First-principles data

- adsorbate-free Ni(111) surface, ordered monolayer of the sulfonic acid C12H26O3S (R-SO3H → RSO3* + ½ H2, R = dodecyl), 4.81 molecules per nm², 1 per cell: BEEF-vdW on rev-vdW-DF2 geometries (remark: not checked against measurements; uncertain by about 0.2 μB) Δμ_spin of the ferromagnetic slab (coated − uncoated) 0.2 μB per molecule